Calculated properties

orthorhombic perovskite KNbO₃, at p = 7.5 GPa; mTASK (remark: doubtful); reciprocal of the direction-averaged inverse hole effective mass 1.467 m_0
trigonal CaI₆RbSb in P312; LDA (remark: doubtful: it relaxed to a cell whose proportions differ from the given one's by over 8%); reciprocal of the direction-averaged inverse hole effective mass 2.269 m_0
rhombohedral MoO₁₂Sb₆ in R3̄; r²SCAN (remark: doubtful); reciprocal of the direction-averaged inverse hole effective mass 1.220 m_0
orthorhombic O₃Se in Ama2; rev-vdW-DF2; reciprocal of the direction-averaged inverse hole effective mass 2.464 m_0
monoclinic ordered Sc₀.₇₅In₀.₂₅N in C2/c, +1.5% (001) biaxial strain; GGA-PBEsol; reciprocal of the direction-averaged inverse hole effective mass 0.524 m_0; strain energy Es 6.926 meV per atom; mean in-plane stress (negative in compression) 6.503 GPa
hexagonal C₂SiTi in P6₃mc, +1.5% strain applied along the [112̄0] axis; r²SCAN; reciprocal of the direction-averaged inverse hole effective mass 1.498 m_0; strain energy Es 2.395 meV per atom; applied uniaxial stress (σ > 0 for tension) 4.379 GPa
orthorhombic C₃H₂₀N₄O₁₀ in Fmm2, at p = 4 GPa; r2SCAN+D3(BJ) (remark: doubtful); reciprocal of the direction-averaged inverse hole effective mass 4.916 m_0
hexagonal PbSSeZn in P6₃mc; r²SCAN (remark: doubtful); reciprocal of the direction-averaged inverse hole effective mass 0.626 m_0
monoclinic C₆H₄ClNO in P2₁, at p = 0.5 GPa; r2SCAN+D4 (remark: doubtful); reciprocal of the direction-averaged inverse hole effective mass 6.487 m_0
trigonal F₆HfInNa in P312; BLYP; reciprocal of the direction-averaged inverse hole effective mass 1.681 m_0
cubic AlBaIrZr in F4̄3m; HSEsol (remark: doubtful: the gap is so narrow that the bands may be inverted); reciprocal of the direction-averaged inverse hole effective mass 0.175 m_0
Al6N2P3As in Cm; GGA-PBEsol (remark: doubtful: the gap is so narrow that the bands may be inverted); reciprocal of the direction-averaged inverse hole effective mass 0.334 m_0
monoclinic C₁₀H₈N₂ in P2₁/c, at p = 4.5 GPa; r2SCAN+rVV10; reciprocal of the direction-averaged inverse hole effective mass 2.162 m_0
tetragonal BrCl₃Cs₂Sn in I4mm; r²SCAN; reciprocal of the direction-averaged inverse hole effective mass 0.226 m_0
tetragonal O₃SnZr in P4mm, -1% strain applied along the [110] axis; r²SCAN; reciprocal of the direction-averaged inverse hole effective mass 0.535 m_0
trigonal CdCl₆Sn in P312; r²SCAN; reciprocal of the direction-averaged inverse hole effective mass 1.344 m_0; Hill shear modulus 15.64 GPa; Hill-averaged Young's modulus 40.96 GPa; second-order elastic constant C11 54.81 GPa; second-order elastic constant C12 24.14 GPa
cubic Cs₂F₆Pd in Fm3̄m; SCAN+rVV10; reciprocal of the direction-averaged inverse hole effective mass 4.315 m_0
cubic Ag₂HfO₆Se in Fm3̄m; TASK (remark: doubtful); reciprocal of the direction-averaged inverse hole effective mass 2.131 m_0
monoclinic BCuS₂ in P2₁, +1.5% [001] uniaxial strain, lateral dimensions fixed; v2-sregTM (remark: doubtful); reciprocal of the direction-averaged inverse hole effective mass 1.794 m_0
C10H10F6IN2P in C2/m, -0.5% biaxial strain in the (100) plane; r2SCAN+D3(BJ) (remark: doubtful); reciprocal of the direction-averaged inverse hole effective mass 1.678 m_0
C6H7BrO3 in P1; LDA (remark: doubtful); reciprocal of the direction-averaged inverse hole effective mass 4.133 m_0
monoclinic Ag₂AlSbTe₄ in C2; r²SCAN; reciprocal of the direction-averaged inverse hole effective mass 0.443 m_0
triclinic Ge₂MnO₅ in P1̄, with the lattice vectors of HgGe₂O₅; r²SCAN (remark: doubtful); reciprocal of the direction-averaged inverse hole effective mass 6.586 m_0
C3S8 in P-1, at 1 GPa; rVV10; reciprocal of the direction-averaged inverse hole effective mass 1.107 m_0